DFT results

We ran optB88-vdW on the lithium thorium nitride Li₂ThN₂ (#147) (6 GPa) and found that its calculated band gap is 2.21 eV.
When MgPtAgGa (F-43m) (at 2 GPa) is calculated with PBE, the volume is 16.3 Å³ per atom.